compound & case & method & remark & ¹⁷O quadrupole coupling C_Q (eQV_zz/h) [MHz] \\
\hline
amorphous InGaZnO$_{4}$ generated with a cooling rate of 3 K/ps & O atom (bonded to 1 In, 1 Ga and 1 Zn; 3.29 Å from the defect) at an O vacancy holding two H (charge +2; as one H on metal and a hydroxyl; the missing O was bonded to 1 In, 1 Ga and 1 Zn; nearest metals In at 2.0 Å, Ga at 2.0 Å, Zn at 2.5 Å, Zn at 2.9 Å and Ga at 2.9 Å) & LAK on r2SCAN geometries & such values missed their lab check; a learned potential made the glass; the sign means little, as η is near 1 & 3.25 \\